Simulation summary

DD-RSH-CAM gives Sr_In in indium gallium zinc oxide (space group R3m, rhombohedral) (remark: a lower state may be missing; the host's gap may be too wide; this method missed its lab check) an ε(0/-) − E_v of 1.67 eV and an E_c − ε(0/-) of 2.80 eV.
r2SCAN+rVV10 + spin-orbit coupling gives O_Bi point defect in suspended monolayer BiOCl (remark: one charge is never the lowest in HSE06 (negative U); such values missed their lab check) an ε(+/0) − E_v of -0.28 eV, an E_c − ε(+/0) of 3.13 eV and a (+1/0) charge transition level relative to the vacuum level of -8.02 eV.
HSE06 hybrid DFT predicts that S on O's site in monoclinic ZrO2 (space group P21/c) (in its lowest form at each charge) (remark: not checked against measurements) has an ε(2+/0) − E_v of 2.17 eV, a pressure coefficient of the (+2/0) charge transition level with respect to the valence band edge of -12 meV/GPa and a rate of change with pressure of E_C − E_T for the (+2/0) level of 8 meV/GPa.
HSE06 hybrid DFT gives Co_S in free-standing monolayer 2H-MoS2 (remark: such values missed their lab check) an ε(+/0) − E_v of 0.74 eV, an E_c − ε(+/0) of 1.48 eV, a (+1/0) charge transition level relative to the vacuum level of -5.64 eV, an ε(0/-) − E_v of 1.85 eV, an E_c − ε(0/-) of 0.37 eV and a (0/-1) charge transition level relative to the vacuum level of -4.53 eV.
r2SCAN meta-GGA gives Co_La in A-lanthanum(III) oxide (lowest-energy configuration for each charge state) (remark: not checked against measurements) an ε(0/-) − E_v of 1.77 eV, a pressure coefficient of the (0/-1) charge transition level with respect to the valence band edge of 2 meV/GPa and a rate of change with pressure of E_C − E_T for the (0/-1) level of 0 meV/GPa.
HSE06 hybrid DFT gives Cr on Al's site in ScAl7N8 (space group Cm) (an ordered alloy, on the 2a site with 4 N neighbours at a mean 1.91 Å) (remark: less sure for a partly filled d or f shell; the host's gap may be too narrow; this method missed its lab check) an ε(2+/+) − E_v of 0.54 eV, an E_c − ε(2+/+) of 4.84 eV, an ε(+/0) − E_v of 2.41 eV, an E_c − ε(+/0) of 2.96 eV, an ε(0/-) − E_v of 3.39 eV and an E_c − ε(0/-) of 1.98 eV.
HSE06 hybrid DFT gives Ti_In in zinc-blende indium(III) arsenide (space group F-43m, cubic) (remark: spin-orbit coupling matters here, and is left out; less sure for a partly filled d or f shell; this method missed its lab check) an ε(+/0) − E_v of 0.29 eV and an E_c − ε(+/0) of 0.13 eV.
HSE06 hybrid DFT gives Rh_Si in β-silicon nitride (total spin moment of 1 μB in the 0 charge state and 2 μB in the -1 charge state) an ε(0/-) − E_v of 2.13 eV and an E_c − ε(0/-) of 3.63 eV.
r2SCAN+rVV10 predicts that W vacancy in freestanding monolayer 2H-WTe2 (remark: such values missed their lab check) has an ε(-/2-) − E_v of 1.48 eV, an E_c − ε(-/2-) of -0.31 eV and a (-1/-2) charge transition level relative to the vacuum level of -3.40 eV.
r2SCAN+rVV10 with HSE06 band edges predicts that H_Sb in zinc-blende aluminum antimonide (remark: spin-orbit coupling matters here, and is left out) has an ε(2+/0) − E_v of 0.46 eV and an E_c − ε(2+/0) of 1.30 eV.
DD-RSH-CAM predicts that Ru_Y in cubic yttrium(III) oxide (lattice site of multiplicity 8 and Wyckoff letter a, bonded to 6 O, bond lengths averaging 2.28 Å) (remark: not converged with the cell's size; less sure for a partly filled d or f shell; a charge may not be stable; the carriers may be the host's own; the host's gap may be too wide) has an ε(4+/3+) − E_v of 0.63 eV, an E_c − ε(4+/3+) of 6.45 eV, an ε(3+/2+) − E_v of 0.84 eV and an E_c − ε(3+/2+) of 6.25 eV.
r2SCAN with HSE06 band edges gives P_Zr in zircon-type ZrSiO4 (remark: a charge may not be stable; an unsure finite-size correction; the carriers may be the host's own; the host's gap may be too narrow; this method missed its lab check) an ε(2-/3-) − E_v of 6.24 eV and an E_c − ε(2-/3-) of 0.21 eV.
G₀W₀@r2SCAN + r2SCAN relaxation energies predicts that interstitial W in 4H-SiC (space group P63mc) (remark: a lower state may be missing; spin-orbit coupling matters here, and is left out; less sure for a partly filled d or f shell; the host's gap may be too narrow; not converged with the cell's size; not checked against measurements) has an ε(2+/+) − E_v of 1.38 eV and an ε(+/0) − E_v of 2.06 eV.
G₀W₀@r2SCAN + r2SCAN+rVV10 relaxation energies gives Si_i in monoclinic arsenic(III) selenide (space group P21/c, monoclinic) (remark: a lower state may be missing; not converged with the cell's size; not checked against measurements) an ε(2+/0) − E_v of 0.86 eV.
r2SCAN+rVV10 with HSE06 band edges predicts that Pt_i in zinc-blende indium(III) phosphide (space group F-43m, cubic) (remark: a lower state may be missing; spin-orbit coupling matters here, and is left out; less sure for a partly filled d or f shell) has an ε(+/0) − E_v of 0.46 eV and an E_c − ε(+/0) of 0.95 eV.
DD-r2SCAN gives Ru_Al in alpha-aluminium oxide (spin state with total moment 1 μB for defect charge -2 and 2 μB for defect charge -3, metastable form of the defect at charge -2) (remark: one charge is never the lowest (negative U)) an ε(2-/3-) − E_v of 8.27 eV and an E_c − ε(2-/3-) of 1.88 eV.